| Crystal | Space group | Case | Functional | Remark | Result |
|---|---|---|---|---|---|
| Rh in place of one Si atom 2.5 Å below the Ni/Si-terminated NiSi(111) surface | - | axes b < a < c | rev-vdW-DF2 | this method missed its lab check on pure metals | Rh-for-Si substitution energy vs. solid rhodium and silicon 1.40 eV; solute segregation energy (zero at the corresponding site 4.9 Å deep, negative where this site is more stable) -0.30 eV |
| bare Cu(111) | - | ordered monolayer of the carboxylic acid C8H8O2 (R-COOH → RCOO* + ½ H2, R = benzyl), 3.64 molecules per nm², 1 per cell | optB88-vdW on rev-vdW-DF2 geometries | not checked against measurements; noisy by about 0.05 eV | WF of the uncoated surface 5.08 eV |
| single B atom inserted into amorphous Al₆₀Ti₄₀ | - | averaged over supercells, no ZPE correction | PBEsol on rescaled r2SCAN geometries | not checked against measurements; a site's energy may be too low, if the glass itself settled; a most stable site has a host atom moved to another place, and a lower one may have been missed; a learned potential made the glass | E_s at the most stable site per atom (α-rhombohedral B reference) -0.95 eV; activation energy for diffusion Q_d 2.10 eV |
| anion-substituted WZ GaN ([P] = 2.08% of anions) | - | no applied stress or strain, Ga₄₈PN₄₇ cell, mono-domain | r2SCAN meta-GGA | not checked against measurements | piezoelectric constant e33 0.69 C m⁻²; piezoelectric constant e31 -0.39 C m⁻²; piezoelectric constant e15 -0.27 C m⁻²; thin-film piezoelectric stress constant e31,f (clamped) -0.55 C m⁻² |
| gaseous Al(OH)(Me-amd)2 | - | name: bis(N,N'-dimethylacetamidinato)(hydroxo)aluminium | ωB97X-D3(BJ) | - | Hirshfeld atomic charge of Al 0.48 e; Hirshfeld charge on the hydroxyl group -0.31 e; least positive Hirshfeld charge on one N,N'-dimethylacetamidinato ligand -0.10 e; most positive Hirshfeld charge on one N,N'-dimethylacetamidinato ligand -0.08 e |
| [VO(C₂O₄)(H₂O)₃] dissolved in water | - | octahedral, doublet, ligand bound by 2 carboxyl O; ligand, in any protonation state: oxalate | B3LYP-D4/C-PCM with 12 explicit outer waters | - | average bond distance between V and the carboxyl O of the ligand 2.002 Å; average V–O(oxo) bond length 1.596 Å; average V–O distance to the coordinated water molecules 2.131 Å; H-bond count with outer waters (solute as donor) 6; hydrogen-bond number N_HB (donor: outer waters, acceptor: solute) 5 |
| non-crystalline SiBCN with 8 atom % H (represented by Si₂₈B₂₄N₅₄C₈H₁₀) | - | reaction B-N + CH3OH → B-OCH3 + H-N of one molecule with one B-N bond, one typical site, d(B–N) = 1.43 Å, attacked B bound to 2 N + 1 C, leaving N to 2 B + 1 Si, ∠(attacked–leaving–neighbor) = 107°, 120° | r2SCAN+rVV10 | the glass is a bond-switching model; this glass's gap and easiest reactions may be those of defects | calculated E_g (Γ point, unreacted cell without the molecule) 2.25 eV; calculated zone-center band gap of the supercell with the intact molecule next to the reaction site 2.27 eV |
| reaction HCOOH* → HCO* + OH* on Ru(10-15) precovered with 1.2 dmbd per nm² | - | 1.69 nm² cell, dmbd: 2,3-dimethylbutadiene | optB88-vdW//rev-vdW-DF2 | the same calculation in rev-vdW-DF2 missed its lab check on clean surfaces' barriers; any barrier to entering the layer is left out | transition-state energy referenced to the vapor-phase reactant -0.98 eV |
| near-interface C dangling bond (three C–Si back bonds) in polar-face 4H-SiC/SiO₂ after Br addition | - | interface 2 (SiO₂ on the carbon face, (0001̄), of 4H-SiC), 0.9 Å into the 4H-SiC | TASK | one site in one model; one charge is only metastable; a lower structure may be missing; its depth differs with its charge; the same calculation in HSE06 missed its lab check | (+1/0) charge transition level above the VBM of 4H-SiC -0.09 eV |
| bcc niobium metal | - | nearest-neighbor Ru_Nb–v_Nb pair, in the most stable geometry along its diffusion pathway | r2SCAN meta-GGA | the same calculation in PBEsol missed its lab check | relaxation volume ΔV_rel -13.1 Å3 |
| α-AlF3(11-20) | - | ligand transfer F* + AlCl(CH3)2 → CH3* + AlFCl(CH3), which hands CH3 to a top Al atom (originally bonded to 5 F), 1.39 nm² cell | r2SCAN+rVV10 | - | zero-point energy correction to the activation barrier, relative to the adsorbed state -0.03 eV; ZPE correction to E_TS (referenced to separated reactants) 0.05 eV; ZPE correction to the adsorption energy before reaction 0.08 eV; ΔE_ZPE for the reaction, from isolated reactants to isolated products 0.01 eV |
| vacancy-compensated 12.5 cation% Al-doped ZrO₂ in the polar Pca21 structure (3.12% of O sites vacant, dopants grouped on neighbouring cation sites) | - | unstressed Zr₂₈Al₄O₆₂ supercell, single-domain, long axis labelled 1, positive 3 along the polarization relative to the fluorite parent phase | HSE06 hybrid DFT | not checked against measurements | C44 73 GPa; C55 26 GPa; C66 88 GPa |
| gaseous ZrO2 | - | name: zirconium dioxide | ωB97M-V//ωB97X-D3(BJ) | - | adiabatic electron affinity E_ea 1.54 eV |
| CrO₂Cl₂ + AlH(CH₃)₂ → CrH(O)₂Cl + Al(CH₃)₂Cl (gas-phase ligand exchange) | - | - | PBE0-D3(BJ) on a saddle from the learned potential OrbMol-v2 | not checked against measurements; DFT didn't confirm this saddle | saddle-point electronic energy relative to the reactant asymptote on the singlet PES (step 2 of 2) -101.9 kJ mol⁻¹ |
| α-cristobalite SiO2(101) with 4.9 single silanols per nm² | - | reaction Y-O-H* + Ti(OMe)4 → Y-O-Ti(OMe)3* + MeOH (next cycle's ligand exchange; following O-H* + YCp3 → O-Y(C5H5)2* + CpH and then O-Y(C5H5)2* + H2O → O-Y(C5H5)(OH)* + CpH and then O-Y(C5H5)(OH)* + H2O → O-Y(OH)2* + CpH; the grafted Y is bonded to three O and one OH of the surface), 1.63 nm² cell | r2SCAN+rVV10 | a surface group had already gained or lost an atom, unlike in the equation; the reference surface relaxed to a lower form; the starting fragment isn't quite the equation's | TS bond length of the new H-O bond 1.14 Å; TS bond length of the new Ti-O bond 1.89 Å; TS bond length of the scissile O-H bond 1.30 Å; TS bond length of the scissile Ti-O bond 2.21 Å; transition-state ν_imag (lower bound) 795 cm⁻¹ |
| tantalum mononitride | P6̄2m, no. 189 | point defect Cdᵢ | RPBE on r2SCAN geometries | not checked against measurements; may not be converged with the cell's size; it pushes an atom of N off its site | solution energy of Cd relative to bulk Cd 11.15 eV |
| bilayer of GaSe-type GaInSe2 (Se-Ga-In-Se from the bottom) on GaSe-type GaInSe2 (Se-In-Ga-Se from the bottom) in AbbA BccB stacking | - | sites labeled bottom to top, uppercase for anions and lowercase for cations | r2SCAN+rVV10 | not checked against measurements | vertical separation between the closest atomic planes of neighboring layers 3.229 Å; electrostatic potential of the top vacuum region relative to the bottom one -16.0 mV; rigid-layer shear (C) mode frequency 13.2 cm⁻¹; rigid-layer compressional mode frequency 23.3 cm⁻¹; electrostatic potential offset Δφ of the upper layer relative to the lower (averaged over atomic positions) -16.6 mV; electron transfer between the layers (positive when the upper layer gains electrons) 0.72 ×10¹² cm⁻² |
| HfZrO4 | Pc | Ga on Hf's site next to Ga on Hf's site, polar orthorhombic phase, Hf and Zr in alternate (001) planes, charge -1, spin 1/2, about C1 symmetry, nucleus: Zr with 7 O at 2.03 to 2.29 Å, 2.19 Å from the atom with the most spin | r2SCAN on HSE06 geometries | this charge is never the stable one; the isotropic part is numerically unsure by about 3 MHz; the isotropic part lacks core polarization; in a test radical the isotropic part was over 25% off the all-electron value | ⁹¹Zr isotropic hyperfine coupling constant 5.55 MHz |
| amorphous indium-gallium oxide (1:1 In:Ga) | - | Ga atom (bonded to 4 O; to 5 O without the defect; 2.94 Å from the defect) at an O vacancy (charge +2; the missing O was bonded to 1 In and 2 Ga; nearest metals Ga at 1.7 Å, Ga at 1.8 Å, In at 2.1 Å, Ga at 2.9 Å and Ga at 3.2 Å) | r2SCAN meta-GGA | not checked against measurements; a learned potential made the glass; includes a lasting rearrangement of the glass; without the cell's charged background, about 0.2 eV higher per unit of positive charge; with the core hole its sign may differ | initial-state contribution to the Ga 1s binding energy shift from the average over Ga atoms in the defect-free film -0.21 eV; ΔE_B(Ga 1s, initial state) with respect to the same site in the defect-free cell 0.07 eV |
| reconstructed variant of F-bearing amorphous Al₂O₃ | - | one impact of a neutral 50 eV Ar atom, incidence normal to the surface, impact site 0.1 Å from the uppermost Al atom, passing 0.84 Å from F sitting 1.3 Å above the top and 0.10 Å from Al sitting at the top, target at 0 K, depths relative to the host's topmost atom, positive down | r2SCAN molecular dynamics | one trajectory, not a mean; a learned potential made the glass | potential energy gain after 511.5 fs 9.79 eV |
| bare Si0.5Ge0.5(100), with buckled dimers (p(2×2)) | - | one impact of a neutral 50 eV Ar atom, incident along the normal, on a line that passes 0.68 Å from Ge 4.4 Å below the top and 1.25 Å from Si 5.8 Å below the top, slab at 0 K, depths below the host's highest atom, negative above it | r2SCAN molecular dynamics | one trajectory, not a mean | potential energy gain after 536.8 fs 17.19 eV |
| wurtzite gallium(III) nitride | P6₃mc, no. 186 | nearest-neighbor Ca_Ga–Ge_Ga pair, lowest formation energy configuration for each q | DD-r2SCAN | not checked against measurements | relaxation volume at charge +1, Fermi level at the top of the valence band 10.2 Å3; defect relaxation volume in charge state +1 at E_F = E_CBM 16.2 Å3; change in formation energy per unit tensile biaxial strain in the (001) plane for charge state +1 with the Fermi level at the valence band maximum -250 meV/%; lowest slope of formation energy vs. tensile strain among defect orientations, uniaxial stress along [100], charge +1, Fermi level at the valence band maximum -86 meV/%; strain coefficient of the formation energy (tension positive) for uniaxial loading along [100] with free lateral relaxation, most positive over orientations, charge +1, Fermi level at E_V -81 meV/% |
| the second transition state in the aqueous oxidation of the Si-H bond of Si(SiH3)3-H (a cluster model of silicon) by H2O2 | - | 2 further explicit waters, etchant at 1 mol/L, multistep oxidation; at this point: H-O forms, Si-H breaks and O-O breaks | B3LYP-D4/C-PCM | - | internuclear distance of the scissile Si–H bond to the leaving group 1.550 Å; magnitude of the imaginary vibrational frequency 547 cm⁻¹ |
| splitting of chemisorbed CH₂CHNCH₂ into adsorbed CH₂NCHCH and a hydrogen adatom on Al-terminated Ni₂Al₃(101̄1) | - | - | r2SCAN+rVV10//rev-vdW-DF2 | not checked against measurements | ΔE of reaction with adsorbates at infinite separation 0.31 eV |